DFT results

## Ni₂AuCu [P4/mmm]
hybrid DFT (HSE06) results
N(E) within ~0.2 eV of EF: 0.278 states/eV per atom
spin polarization near EF: -16.75 %
maximum spin magnetic moment on a single atom: 0.973 μB

## HfTiCSb [P6̄m2], on the lattice of HfZrCSb
HSE03+SOC results
N(E) within ~0.2 eV of EF: 0.548 states/eV per atom

## PtSeTe [P3̄m1]
BEEF-vdW results
N(E) within ~0.2 eV of EF: 0.402 states/eV per atom

## BaZnCu [P6̄m2], on the lattice of BaAuCu
BLYP results
N(E) within ~0.2 eV of EF: 0.670 states/eV per atom
mean magnitude of the group velocity on the Fermi surface: 5.471 10⁵ m/s

## Y₃NiIn₂Al₃ [P6̄2m]
r²SCAN+rVV10 results
N(E) within ~0.2 eV of EF: 0.297 states/eV per atom

## 1T-MnSe₂ [P3̄m1], +1.5% biaxial strain in the (0001) plane
MS-PBEl results
N(E) within ~0.2 eV of EF: 0.234 states/eV per atom
mean magnitude of the group velocity on the Fermi surface: 4.388 10⁵ m/s
spin polarization near EF: 79.38 %
maximum spin magnetic moment on a single atom: 3.328 μB
observed: unstrained MnSe2 (pyrite, Pa-3): ordered moment 5 μB (for Mn)

## AlLa2 [C2/c]
optB88-vdW results
N(E) within ~0.2 eV of EF: 1.123 states/eV per atom

## NbAlN₂ [I4₁/amd]
DFT (r2SCAN) results
N(E) within ~0.2 eV of EF: 0.208 states/eV per atom

## W₄MoAl [P4/mmm]
HISS results
N(E) within ~0.2 eV of EF: 0.505 states/eV per atom

## TiNbCN [P3̄m1], on the lattice of TiMoCN
revTPSS results
N(E) within ~0.2 eV of EF: 0.401 states/eV per atom

## VSe [P6₃/mmc]
WC results
remark: not the ground state
N(E) within ~0.2 eV of EF: 0.966 states/eV per atom
mean magnitude of the group velocity on the Fermi surface: 2.374 10⁵ m/s
spin polarization near EF: 58.85 %
maximum spin magnetic moment on a single atom: 2.262 μB

## Nb₂ZrTiN₄ [P3m1], on the lattice of Hf2ZrTiN4
DFT (r2SCAN) results
N(E) within ~0.2 eV of EF: 0.290 states/eV per atom